DFT (PBEsol) gives LiScPdSn (F-43m) (remark: without LO-TO splitting) a top optical phonon of 371 cm⁻¹.
DFT (PBEsol) gives Ir6MnTi5 (P2/m, no. 10) (remark: not the ground state; without LO-TO splitting) a top optical phonon of 373 cm⁻¹.
PET-OMAD-S+D3(BJ) (machine-learned potential) gives Ga2In3P2Sb3 (R3m, no. 160) (remark: without LO-TO splitting) a top optical phonon of 323 cm⁻¹.
MACE-MPA-0 (machine-learned potential) predicts that Cu2NiSr (R-3m, no. 166) (remark: without LO-TO splitting) has a top optical phonon of 216 cm⁻¹.
PET-OMat-S (machine-learned potential) predicts that BeZnS2 (Pmn21) (remark: without LO-TO splitting) has a top optical phonon of 572 cm⁻¹.
rVV10 gives Zr2TiSe3Te3 (Cm) (remark: without LO-TO splitting) a top optical phonon of 244 cm⁻¹.
DFT (PBEsol) gives Mo4Rh5Zn (P4/mmm) (remark: without LO-TO splitting) a top optical phonon of 258 cm⁻¹.
SevenNet-l3i5 (machine-learned potential) predicts that CoFe2Mn (P-6m2, no. 187) (remark: without LO-TO splitting) has a top optical phonon of 219 cm⁻¹.